Computed values

CTi in Fm3̄m, No. 225, S at a vacancy trap on the Ti sublattice, S coordinated by 5 Ti and 6 C, host C displaced from the lattice sites / r2SCAN (remark: not checked against measurements; the lowest interstitial has a host atom off its site, which may take a high barrier to reach; in the undisturbed crystal it would dissolve less, bind to vacancies much more strongly and perhaps move faster; the lone vacancy reconstructs, with host C displaced off the lattice sites) / ZPE-uncorrected E_bind(S_i–vacancy) with attraction taken as positive 3.71 eV / interstitial S–vacancy binding energy including zero-point energy (positive = attractive) 3.71 eV
CW in P6̄m2, No. 187, S at a vacancy trap on the C sublattice, S coordinated by 6 W and 8 C / PBEsol on rescaled r2SCAN geometries (remark: not checked against measurements) / ZPE-uncorrected E_bind(S_i–vacancy) with attraction taken as positive 7.62 eV / S–vacancy binding energy (relative to interstitial S, positive for attraction, with r2SCAN ZPE correction) 7.61 eV
NTi₂ in P4₂/mnm, No. 136, S at a vacancy trap on the N sublattice, S coordinated by 6 Ti / r2SCAN+rVV10 on rescaled r2SCAN geometries (remark: not checked against measurements; the lowest interstitial has a host atom off its site, which may take a high barrier to reach; in the undisturbed crystal it would dissolve less, bind to vacancies more strongly and perhaps move faster) / ZPE-uncorrected E_bind(S_i–vacancy) with attraction taken as positive 1.94 eV / S–vacancy binding energy (relative to interstitial S, positive for attraction, with r2SCAN ZPE correction) 1.93 eV
Ni in Fm3̄m, No. 225, S–vacancy complex, ferromagnetic, S with 12 Ni neighbors / RPBE (remark: not checked against measurements) / ZPE-uncorrected E_bind(S_i–vacancy) with attraction taken as positive 2.60 eV / interstitial S–vacancy binding energy including zero-point energy (positive = attractive) 2.66 eV